DFT results

Task: estimate the DFT-PBEsol result for In5Al2PAs6 in Imm2 (-1.5% biaxial strain in the (001) plane) (remark: doubtful: the gap is so narrow that the bands may be inverted).
Answer: electron band mass 0.03 mₑ

Q: What does DFT-PBEsol give for Mg4TiSiO8 in F-43m (remark: doubtful)?
A: The electron band mass is 3.68 mₑ.

As measured, unstrained SiC (phase not stated) has an electron mass of 0.6 m_e.
Q: What does GFN1-xTB (tight binding) give for 24R-silicon carbide ([0001], [1-100] shear strain component = +1.2%) (remark: doubtful)?
A: The electron band mass is 0.60 mₑ.

Task: estimate the rev-vdW-DF2 result for BiMnS<sub>3</sub> in #12.
Answer: electron band mass 0.59 mₑ

Q: What does DFT-PBEsol give for Cd<sub>3</sub>S<sub>2</sub>Se in #8 (-1.5% biaxial strain parallel to (100))?
A: The electron band mass is 0.09 mₑ.

Task: estimate the DFT-PBEsol result for Cd4S3Se in Pm.
Answer: electron band mass 0.10 mₑ

Q: What does DFT-PBE give for GeHfO<sub>4</sub> in #186?
A: The electron band mass is 0.74 mₑ.

Q: What does vdW-DF-cx give for delafossite copper indium oxide in #166?
A: The electron band mass is 0.48 mₑ.

Task: estimate the rev-vdW-DF2 result for CuPb<sub>3</sub>O<sub>4</sub> in #42 (remark: doubtful).
Answer: electron band mass 0.72 mₑ

Task: estimate the TPSS result for BaPbSn2O6 in P4/mmm (at 5 GPa).
Answer: electron band mass 0.26 mₑ

Task: estimate the LAK result for a sheet of WSSe.
Answer: electron band mass 0.32 mₑ

Q: What does DFT-PBE give for Pb<sub>2</sub>HfTiO<sub>6</sub> in #160?
A: The electron band mass is 1.21 mₑ.

Task: estimate the DFT (r2SCAN) result for Al<sub>4</sub>P<sub>2</sub>AsSb in #25 (-2% biaxial strain parallel to (010)) (remark: doubtful).
Answer: electron band mass 0.27 mₑ

Q: What does DFT-PBE give for Ca<sub>2</sub>ZnN<sub>2</sub> in #139 (+2.4% biaxial strain parallel to (001)) (remark: doubtful)?
A: The electron band mass is 0.36 mₑ.

Task: estimate the DFT-PBEsol result for GeSn<sub>2</sub>N<sub>4</sub> in #11 (uniaxial [001] strain of +1.5%).
Answer: electron band mass 0.12 mₑ

Q: What does DFT-PBE give for ScSn<sub>2</sub>NbO<sub>6</sub> in #123?
A: The electron band mass is 0.43 mₑ.

Q: What does GLLB-SC give for TaVSe<sub>5</sub> in #6?
A: The electron band mass is 1.66 mₑ.

Task: estimate the DFT-PBE result for InAl<sub>3</sub>O<sub>6</sub> in #8.
Answer: electron band mass 0.33 mₑ

Q: What does DFT-PBE give for cubic perovskite GeTiO<sub>3</sub>?
A: The electron band mass is 0.29 mₑ.

Task: estimate the DFT-PBEsol result for SnSiO4 in P21.
Answer: electron band mass 0.59 mₑ

Q: What does r2SCAN+D3(BJ) give for Cs<sub>3</sub>NbO<sub>8</sub> in #121?
A: The electron band mass is 2.06 mₑ.

Task: estimate the DFT-PBE result for Ti2Si3C5 in P3m1 (at 4 GPa).
Answer: electron band mass 0.69 mₑ

Task: estimate the DFT-PBE result for TiSnSi<sub>2</sub>O<sub>8</sub> in #71.
Answer: electron band mass 1.89 mₑ

Q: What does DFT (r2SCAN) give for MgSnSiO<sub>5</sub> in #38?
A: The electron band mass is 0.38 mₑ.

Task: estimate the DFT (LDA) result for WMoO6 in P4cc (-0.75% biaxial strain in the (001) plane) (remark: doubtful).
Answer: electron band mass 0.23 mₑ

Task: estimate the LDA+U result for CuSO<sub>3</sub> in #11 (remark: doubtful).
Answer: electron band mass 0.82 mₑ

Task: estimate the PBE+D3(BJ) result for In<sub>9</sub>Al<sub>2</sub>GaTe<sub>3</sub>Se<sub>9</sub> in #157 (-1% biaxial strain parallel to (0001)).
Answer: electron band mass 0.11 mₑ

Q: What does DFT-PBEsol give for HfPtSi in #216?
A: The electron band mass is 1.05 mₑ.

Q: What does DFT-PBE give for YAlN<sub>2</sub> in #166?
A: The electron band mass is 0.32 mₑ.

Task: estimate the DFT-PBE result for orthorhombic Cs₄HFBr₂ in No. 65 (biaxial ε∥ = -2.4%, (010) plane).
Answer: electron band mass 0.75 mₑ

Q: What does DFT-PBE give for triclinic Al₅GaWO₁₂ in P1 (lattice parameters set to Al₅InWO₁₂ values) (remark: doubtful)?
A: The electron band mass is 2.76 mₑ.

Task: estimate the DFT-PBE result for WTeO<sub>6</sub> in #99.
Answer: electron band mass 0.30 mₑ